DFT results

PBEsol predicts that LaGe5 [Immm, orthorhombic] ((100) in-plane biaxial strain of +2.25%) has a softest optical mode frequency at q = 0 (negative if unstable) of 75.67 cm^-1. HSE06 gives CrB-type YGe a softest optical mode frequency at q = 0 (negative if unstable) of 110.7 cm^-1. r²SCAN predicts that AgLa2Y [I-4m2, tetragonal] has a softest optical mode frequency at q = 0 (negative if unstable) of -33.89 cm^-1. PBEsol gives 4H-Ag a softest optical mode frequency at q = 0 (negative if unstable) of 53.23 cm^-1. rVV10 gives MoVTe4 [P-6m2, hexagonal] a softest optical mode frequency at q = 0 (negative if unstable) of 22.13 cm^-1. PBEsol predicts that TiNbNi2Zn2 [P-3m1, trigonal] has a softest optical mode frequency at q = 0 (negative if unstable) of 104.8 cm^-1. r²SCAN gives CuPt-ordered InAlP2 [R3m, rhombohedral] (under an applied pressure of 1.5 GPa) a softest optical mode frequency at q = 0 (negative if unstable) of 80.50 cm^-1, an average κL at 300 K of 43.24 W/mK, a κ_lat ⊥ c at 300 K of 49.04 W/mK, a lattice contribution to the c-axis thermal conductivity at 300 K of 31.64 W/mK and a lattice thermal conductivity (κxx + κyy + κzz)/3 at 300 K with one isotope per element of 43.44 W/mK. LDA gives CaAl2As2 [R-3m, rhombohedral] a softest optical mode frequency at q = 0 (negative if unstable) of 90.81 cm^-1. r²SCAN gives NaLiCdO2 [P3m1, trigonal] ((11-20) in-plane biaxial strain of +1.5%) a softest optical mode frequency at q = 0 (negative if unstable) of 117.1 cm^-1, a direction-averaged optical dielectric constant of 3.885 and a long-wavelength refractive index n∞ averaged over polarisation directions of 1.971. PBEsol gives La2AgGa3 [Cm, monoclinic] a softest optical mode frequency at q = 0 (negative if unstable) of 61.04 cm^-1, a λe-ph of 0.308 and an average distance an electron travels between collisions at 300 K of 6.997 nm. r²SCAN predicts that ReSTe [F-43m, cubic] has a softest optical mode frequency at q = 0 (negative if unstable) of 91.78 cm^-1. r²SCAN+D3(BJ)-ATM gives ScAuF4 [P4/mmm, tetragonal] a softest optical mode frequency at q = 0 (negative if unstable) of 38.01 cm^-1, a direction-averaged optical dielectric constant of 3.359 and a long-wavelength refractive index n∞ averaged over polarisation directions of 1.833. PBEsol gives ZnSc2GeN4 [I-4] a softest optical mode frequency at q = 0 (negative if unstable) of 171.9 cm^-1, a direction-averaged optical dielectric constant of 6.664, a long-wavelength refractive index n∞ averaged over polarisation directions of 2.582 and a signed birefringence (nε − nω) of -0.006. r²SCAN predicts that Sn2Si3C4Ge [P3m1, trigonal] ([11-20] axis strained uniaxially by -0.5%) has a softest optical mode frequency at q = 0 (negative if unstable) of 72.53 cm^-1. r²SCAN gives CoCuSn2 [I-4m2, tetragonal] (remark: doubtful) a softest optical mode frequency at q = 0 (negative if unstable) of 38.13 cm^-1. PBEsol predicts that Mg3HgO4 [Pmm2, orthorhombic] has a softest optical mode frequency at q = 0 (negative if unstable) of 31.08 cm^-1. r²SCAN predicts that Al3B2Sb5 [R3m, rhombohedral] has a softest optical mode frequency at q = 0 (negative if unstable) of 40.00 cm^-1, an average κL at 300 K of 26.14 W/mK, a κ_lat ⊥ c at 300 K of 30.69 W/mK and a lattice thermal conductivity (κxx + κyy + κzz)/3 at 300 K with one isotope per element of 27.50 W/mK. MACE-MPA-0 (machine-learned potential) gives Mn2Co3Al [Cmmm, orthorhombic] ((100) in-plane biaxial strain of +2.25%, no out-of-plane cell relaxation) a softest optical mode frequency at q = 0 (negative if unstable) of 128.9 cm^-1. r²SCAN gives PbSiN2 [I-42d, tetragonal] a softest optical mode frequency at q = 0 (negative if unstable) of -190.7 cm^-1. PET-OMat-S (machine-learned potential) gives WPtAg [P4/nmm, tetragonal] ((001) in-plane biaxial strain of +2.4%, no out-of-plane cell relaxation) a softest optical mode frequency at q = 0 (negative if unstable) of 21.17 cm^-1. PET-OMat-S (machine-learned potential) gives In5GaP5As [P3m1] (+2% biaxial strain in the (11-20) plane, other dimensions held) a softest optical mode frequency at q = 0 (negative if unstable) of 33.52 cm^-1. PET-OMAD-S (machine-learned potential) predicts that Sr2LuWO6 [C2/m, monoclinic] (+4.5% [100]/[010] shear strain) has a softest optical mode frequency at q = 0 (negative if unstable) of 67.33 cm^-1. PET-OMAD-S (machine-learned potential) predicts that Ta3AlC2 [P63/mmc, hexagonal] ([0001] axis strained uniaxially by +1.5%) has a softest optical mode frequency at q = 0 (negative if unstable) of 45.67 cm^-1. MACE-MPA-0 (machine-learned potential) gives B2 MnPd ((001) in-plane biaxial strain of +2.4%) (remark: not the ground state) a softest optical mode frequency at q = 0 (negative if unstable) of 170.3 cm^-1.